First-principles data

tetragonal AlCoZr<sub>4</sub> (space group I422, no. 97) was studied in r2SCAN, where its reflectivity at 450 nm equals 56 %, its reflectivity at 550 nm equals 57 %, its reflectivity at 633 nm equals 59 % and its reflectivity at 650 nm equals 60 %.

orthorhombic Pt<sub>3</sub>Rh<sub>3</sub>B<sub>2</sub> (space group Cmcm, no. 63) was studied in r2SCAN, where its reflectivity at 450 nm equals 57 %, its reflectivity at 550 nm equals 64 %, its reflectivity at 633 nm equals 69 % and its reflectivity at 650 nm equals 69 %.

Within r2SCAN, tetragonal Y<sub>4</sub>CO<sub>2</sub>N (space group I4/mmm, no. 139) is found to have a reflectivity at 450 nm of 22 %, a reflectivity at 550 nm of 27 %, a reflectivity at 633 nm of 24 % and a reflectivity at 650 nm of 24 %.

hexagonal PdEuP (space group P6<sub>3</sub>/mmc, no. 194) was studied in r2SCAN, where its reflectivity at 450 nm equals 42 %, its reflectivity at 550 nm equals 44 %, its reflectivity at 633 nm equals 46 % and its reflectivity at 650 nm equals 47 %.

monoclinic GaZn<sub>8</sub>Au<sub>2</sub> (space group C2/m, no. 12) was studied in r2SCAN, where its reflectivity at 450 nm equals 76 %, its reflectivity at 550 nm equals 80 %, its reflectivity at 633 nm equals 82 % and its reflectivity at 650 nm equals 82 %.

Within r2SCAN, SrPd2SiAs (space group I4mm) is found to have a reflectivity at 450 nm of 39 %, a reflectivity at 550 nm of 41 %, a reflectivity at 633 nm of 52 % and a reflectivity at 650 nm of 51 %.

cubic RhTa<sub>6</sub>Sb (space group Pm-3, no. 200) was studied in r2SCAN, where its reflectivity at 450 nm equals 56 %, its reflectivity at 550 nm equals 64 %, its reflectivity at 633 nm equals 67 % and its reflectivity at 650 nm equals 67 %.

trigonal TiAl<sub>2</sub>Sr<sub>3</sub>O<sub>9</sub> (space group P-3m1, no. 164) was studied in r2SCAN, where its reflectivity at 450 nm equals 7 %, its reflectivity at 550 nm equals 4 %, its reflectivity at 633 nm equals 4 % and its reflectivity at 650 nm equals 3 %.

tetragonal Au<sub>4</sub>RhSc<sub>5</sub> (space group P4/mmm, no. 123) was studied in r2SCAN, where its reflectivity at 450 nm equals 27 %, its reflectivity at 550 nm equals 32 %, its reflectivity at 633 nm equals 50 % and its reflectivity at 650 nm equals 53 %.

Within r2SCAN, orthorhombic Au<sub>5</sub>Pt (space group Cmmm, no. 65) is found to have a reflectivity at 450 nm of 54 %, a reflectivity at 550 nm of 59 %, a reflectivity at 633 nm of 63 % and a reflectivity at 650 nm of 64 %.

Within r2SCAN, orthorhombic RuTiSb (space group Pnma, no. 62) is found to have a reflectivity at 450 nm of 52 %, a reflectivity at 550 nm of 55 %, a reflectivity at 633 nm of 53 % and a reflectivity at 650 nm of 53 %.

tetragonal CuErAs<sub>2</sub> (space group P4/nmm, no. 129) was studied in r2SCAN, where its reflectivity at 450 nm equals 38 %, its reflectivity at 550 nm equals 44 %, its reflectivity at 633 nm equals 49 % and its reflectivity at 650 nm equals 49 %.